Computed values

With DFT (PBEsol), we obtain for In5AlP4As2 (P3m1) (+2% biaxial strain in the (11-20) plane) a volume of 26 Å³/atom. With DFT (PBEsol), we obtain for GaAl5P6 (P31m) a volume of 20 Å³/atom. Calculations on monoclinic B1 Ga2 Mn2 Y2 (C2/m) (+1% biaxial strain parallel to (100)) with PET-OMAD-S (machine-learned potential) yield a volume of 17 Å³/atom. Calculations on LiZrCoSi (P42/mmc) with DFT (PBEsol) yield a volume of 13 Å³/atom.